First-principles data

crystal  space group  system  functional  remark  result
Ca<sub>2</sub>AlSi(010) surface  Amm2  film thickness 11.1 Å  HISS  -  calculated band gap 0.00 eV
MoSi2-type Au<sub>2</sub>Al(100) surface  -  film thickness 11.7 Å  EAM (force field)  -  surface energy σ 1.09 J/m²
Hf<sub>3</sub>Zr<sub>3</sub>FeBi<sub>2</sub>  P31m  Ti<sub>Zr</sub> defect, sublattice concentration 1/9  DFT-HSE06  -  electronic DOS in a window of about ±0.4 eV centered on the Fermi energy 0.486 states/eV per atom
Ga<sub>3</sub>Al<sub>3</sub>AsSb<sub>5</sub>  P3m1  Cd<sub>Ga</sub> defect (site 2 of 3), sublattice concentration 1/12  r2SCAN50  doubtful  calculated maximum gap around the Fermi energy 1.252 eV; net spin magnetic moment per cell 0.000 Bohr magnetons; largest atomic spin magnetic moment 0.000 Bohr magnetons
Mg<sub>3</sub>TiCoRh<sub>3</sub>  I2<sub>1</sub>2<sub>1</sub>2<sub>1</sub>  -  DFT-PBEsol  -  formation enthalpy -0.45 eV atom⁻¹
InAlSe<sub>2</sub>  I4/mcm  -  DFT-PBEsol  -  electronic DOS in a window of about ±0.4 eV centered on the Fermi energy 0.117 states/eV per atom
Sr2RuAgO6  R3  -  DFT-PBEsol  -  length of lattice vector a 5.786 angstrom; unit-cell parameter c 13.55 angstrom
Zr2V3Cr  R-3m  Ti substituting for V, 1 in 12  DFT-r2SCAN  -  electronic DOS in a window of about ±0.4 eV centered on the Fermi energy 1.343 states/eV per atom
Zr<sub>6</sub>RuBi<sub>2</sub>  P31m  Zr<sub>Bi</sub> (q = 0) defect, simulation box of 27 atoms  vdW-DF2  -  electronic DOS in a window of about ±0.4 eV centered on the Fermi energy 1.032 states/eV per atom
Yb2CdS4  I41/amd  Ag substituting for Cd, 1 in 4  DFT-PBEsol  -  substitution energy E<sub>sub</sub> 1.70 eV
MgSc2In  Pmmm  -  TM  -  electronic DOS in a window of about ±0.4 eV centered on the Fermi energy 0.915 states/eV per atom
Y<sub>5</sub>Ge<sub>2</sub>O<sub>12</sub>  C2/m  S<sub>O</sub> defect (site 3 of 4), sublattice concentration 1/24  DFT-PBEsol  doubtful: the cells may differ in a second way, such as a distortion that only some of them made, so their differences needn't come from the stated change  mean distance between the dopant and its 4 nearest neighbours 2.387 angstrom
MnFeAl(100) surface  P4/nmm  film thickness 5.6 Å  DFT-PBEsol  -  E<sub>vac</sub> − E<sub>F</sub> 3.88 eV
Zn<sub>3</sub>SSe<sub>2</sub>  I-4m2  -  r2SCAN+D4  doubtful: it includes the strain energy of another functional's geometry  formation enthalpy -0.90 eV atom⁻¹
La<sub>2</sub>RhGa(010) surface  P2<sub>1</sub>/m  film thickness 5.9 Å  DFT-r2SCAN  -  E<sub>vac</sub> − E<sub>F</sub> 2.75 eV
LiCrSe<sub>2</sub>(11-20) surface  R-3m  film thickness 11.0 Å  DFT-HSE06  -  calculated band gap 0.77 eV
Mn5Si3-type Y<sub>5</sub>Si<sub>3</sub>  -  Lu<sub>Y</sub> defect (15-fold site), sublattice concentration 1/20  r2SCAN+SOC  -  electronic DOS in a window of about ±0.4 eV centered on the Fermi energy 0.557 states/eV per atom
Hf2Au8Zn  Immm  (001) surface, 6.3 Å film  DFT-r2SCAN  -  E<sub>vac</sub> − E<sub>F</sub> 4.41 eV
Ca<sub>2</sub>Pd(10-10) surface  P-62m  film thickness 13.6 Å  DFT-PBEsol  -  surface energy σ 0.55 J/m²
LaAuIn  Pnma  -  r2SCAN+SOC  -  electronic DOS in a window of about ±0.4 eV centered on the Fermi energy 0.642 states/eV per atom
Ta<sub>4</sub>Ti<sub>3</sub>C<sub>7</sub>  R3m  -  r2SCAN+SOC  -  electronic DOS in a window of about ±0.4 eV centered on the Fermi energy 0.277 states/eV per atom
BaMnNiP<sub>2</sub>  I-4m2  Cd<sub>Mn</sub> defect, sublattice concentration 1/5  SOGGA  doubtful: it includes the strain energy of another functional's geometry  substitution energy E<sub>sub</sub> 2.22 eV
FeCu2Al4  I4/mmm  -  EV93  -  electronic DOS in a window of about ±0.4 eV centered on the Fermi energy 0.486 states/eV per atom
Hg<sub>4</sub>ZnSe<sub>2</sub>Te<sub>3</sub>(11-20) surface  R3m  film thickness 8.9 Å  PET-MAD-S 1.6 (machine-learned potential)  -  surface energy σ 0.14 J/m²
In<sub>2</sub>PBi  I-42d  V<sub>In</sub> (q = 0) defect, pure-element reservoirs, 32-atom supercell  MACE-MPA-0+D3(BJ) (machine-learned potential)  -  defect formation energy 1.18 eV
Pd<sub>5</sub>SnSe  P4/mmm  Ge<sub>Sn</sub> defect, sublattice concentration 1/4  DFT-PBEsol  -  electronic DOS in a window of about ±0.4 eV centered on the Fermi energy 0.588 states/eV per atom
Ti<sub>2</sub>In<sub>5</sub>(100) surface  P4/mbm  film thickness 14.9 Å  DFT-r2SCAN  -  surface energy σ 1.22 J/m²
MgMn2O8  P-3m1  sheet, 2 layers  LDA+U  doubtful  effective mass of electrons 3.70 m_e
Cu<sub>4</sub>Zn<sub>3</sub>Al<sub>2</sub>(10-10) surface  P-3m1  film thickness 14.3 Å  DFT-r2SCAN  doubtful: the cells may differ in a second way, such as a distortion that only some of them made, so their differences needn't come from the stated change  E<sub>vac</sub> − E<sub>F</sub> 4.37 eV
PdAl<sub>4</sub>Si(110) surface  I4<sub>1</sub>/amd  film thickness 8.4 Å  DFT (LDA)  -  electronic DOS in a window of about ±0.2 eV centered on the Fermi energy 0.368 states/eV per atom
FeSb<sub>4</sub>  C222<sub>1</sub>  Fe<sub>i</sub> (q = 0) defect, Fe-rich limit, 30-atom supercell  DFT-HSE06  -  defect formation energy 2.94 eV
In<sub>2</sub>ZrF<sub>6</sub>(010) surface  C2/m  film thickness 3.9 Å  BEEF-vdW  -  VBM depth below vacuum 7.32 eV